DFT results

1. pristine Ru(0001), reaction [C3H4F3S]* + Ru(EtCp)2 → EtCp* + [C3H4F3S]Ru(EtCp) (Ru(EtCp)2 = bis(ethylcyclopentadienyl)ruthenium) at a full inhibitor layer of CF3C2H4SH (bound by CF3C2H4SH → C3H4SF3* + ½ H2; 5.7 per nm²), less one molecule per cell,, 1.57 nm² supercell, gas pressure 10 Pa: transition-state theory on optB88-vdW//r2SCAN+rVV10 (remark: not checked against measurements; an inhibitor lifts off the surface, over an unknown barrier; from a constrained structure, not a true saddle; includes a rearrangement of the surface; the final products' energy is unknown; the reference layer relaxed to a lower form; the top may be a constrained point on the way into the layer; with estimated vibrations) log10(net TOF / s⁻¹) at 150 °C, without competing reactions -38.2, log10(net TOF / s⁻¹) at 250 °C, without competing reactions -31.2, log10(net TOF / s⁻¹) at 350 °C, without competing reactions -26.4
2. clean TiN(100), reaction C4H9S* → C4H9* + S* at a full inhibitor layer of butanethiol (bound by BuSH → C4H9S* + ½ H2; 5.6 per nm²), 1.78 nm² surface unit cell: transition-state theory on r2SCAN+rVV10 (remark: this method missed its lab check on layers' densities and losses; the loss may only thin the layer; the product can fall back, so it assumes a further step that takes 1 s; the products may lie far above their lowest places; with estimated vibrations) log10(net TOF / s⁻¹) at 150 °C, without competing reactions -23.8
3. pristine W(110), reaction Zr(NMe2)4 → C8H23N4Zr* + H* (by C-H scission; Zr(NMe2)4 = tetrakis(dimethylamido)zirconium) at a full inhibitor layer of aniline (bound by aniline → C6H6N* + ½ H2; 2.7 per nm²), 1.48 nm² supercell, gas pressure 10 Pa: transition-state theory on r2SCAN+rVV10 (remark: not checked against measurements; a product has no bond to the surface, and might desorb; an unconfirmed saddle; assumes that the H is carried off; with estimated vibrations) log10(net TOF / s⁻¹) at 150 °C, without competing reactions -7.0, log10(net TOF / s⁻¹) at 250 °C, without competing reactions -7.0, log10(net TOF / s⁻¹) at 350 °C, without competing reactions -7.0
4. pristine Cu(111), reaction [C4H9S]* + Ru(EtCp)(dmpd) → dmpd* + [C4H9S]Ru(EtCp) (Ru(EtCp)(dmpd) = (2,4-dimethylpentadienyl)(ethylcyclopentadienyl)ruthenium) at a full inhibitor layer of butanethiol (bound by BuSH → C4H9S* + ½ H2; 6.1 per nm²), 1.48 nm² supercell, gas pressure 10 Pa: transition-state theory on rev-vdW-DF2//r2SCAN+rVV10 (remark: not checked against measurements; a surface atom is drawn up, over an unknown barrier; an inhibitor lifts off the surface, over an unknown barrier; from a constrained structure, not a true saddle; its electronic state is in doubt; the final products' energy is unknown; with estimated vibrations) log10(net TOF / s⁻¹) at 150 °C, without competing reactions -51.9, log10(net TOF / s⁻¹) at 250 °C, without competing reactions -42.2, log10(net TOF / s⁻¹) at 350 °C, without competing reactions -35.6
5. amorphous HfO2 with a surface F density of 6.7 nm⁻², reaction C4H9S* → C4H8 + S* + H* at a full inhibitor layer of butanethiol (bound by BuSH + F* → C4H9S* + HF; 4.2 per nm²), 1.19 nm² surface unit cell: transition-state theory on optB88-vdW//r2SCAN+rVV10 (remark: r2SCAN+rVV10 missed its lab check on layers' densities and losses; one patch of a glass that a learned potential made; the loss may only thin the layer; the slab has a lower form) log10(net TOF / s⁻¹) at 150 °C, without competing reactions -11.5, log10(net TOF / s⁻¹) at 250 °C, without competing reactions -6.8, log10(net TOF / s⁻¹) at 350 °C, without competing reactions -3.6, log10(net TOF / s⁻¹) at 450 °C, without competing reactions -1.2
6. a-SiO2 slab with 4.1 surface OH per nm², reaction Mo(MeCp)(CO)2(NO) → Mo(MeCp)(CO)(NO)* + CO (Mo(MeCp)(CO)2(NO) = dicarbonyl(methylcyclopentadienyl)(nitrosyl)molybdenum) at a full inhibitor layer of acetic acid (bound by AcOH + OH* → C2H3O2* + H2O; 3.4 per nm²), 1.45 nm² supercell, gas pressure 10 Pa: transition-state theory on HSE06-D3(BJ)//r2SCAN+rVV10 (remark: not checked against measurements; an unconfirmed saddle; one patch of a glass that a learned potential made; the separated products may be too high; the slab has a lower form; with estimated vibrations) log10(net TOF / s⁻¹) at 150 °C, without competing reactions -17.7, log10(net TOF / s⁻¹) at 250 °C, without competing reactions -14.7, log10(net TOF / s⁻¹) at 350 °C, without competing reactions -12.6